Computed values

| formula | system | theory | remark | result |
|---|---|---|---|---|
| amorphous SiOCN with 11% H (modelled as Si40O40N18C10H14) | one HCl molecule, at one cell's bottleneck, in a ring of 10 Si, 3 C, 2 N and 5 O atoms, centred 2.26 Å from the nearest atom of the undisturbed glass, closest contact H to O 1.34 Å | PBE0-D3(BJ) on r²SCAN+rVV10 geometries | not checked against measurements; the glass is a bond-switching model; for the intact gas, which may also react with the glass | overall permeation barrier along the optimal minimum-energy path (MEP) through the glass, referenced to the isolated gas species 1.10 eV; diffusion barrier (highest point on the lowest-barrier path through the glass, relative to the lowest-energy site) 1.67 eV |
| β-gallium oxide | Ga-site Li, at the Ga site with 4 O neighbors (average distance 1.84 Å), spin moment 3 μB in the +1 charge state and 2 μB in the 0 charge state, with the 0 charge state in a metastable structure | DD-r²SCAN + one-dimensional multiphonon theory with HSE06 coupling | the spin is unsure; the host also self-traps holes; from an extrapolated curve; such values missed their lab check badly, and real capture can be far faster | direct multiphonon-emission cross section for valence-band hole capture at 300 K, q = 0 1.4e-16 cm² |
| amorphous indium zinc oxide with an atomic In:Zn ratio of 1:5 | O vacancy holding two H (charge +1; as two H on metals; the missing O was bonded to 4 Zn; nearest metals Zn at 1.8 Å, Zn at 1.9 Å, Zn at 2.3 Å, Zn at 2.4 Å and Zn at 3.1 Å) | LAK on r²SCAN geometries | not checked against measurements; a learned potential made the glass; the structure isn't a minimum in HSE06; this form is never the stable one in HSE06 | second-moment width √M2 of the full In, Ga and H ESR hyperfine envelope 9.9 mT; rms EPR linewidth ΔB_rms (whole pattern, In, Ga and H hyperfine structure, top-contributing nucleus left out) 5.9 mT; normalized participation ratio of the spin density (~150-atom cell) 0.086 |
| CHCC/Al3Ta(110) (Al-terminated) | - | optB88-vdW//rev-vdW-DF2 | the same calculation in rev-vdW-DF2 missed its lab check | ΔE_form (ref. CH4(g) and H2(g)) 3.97 eV |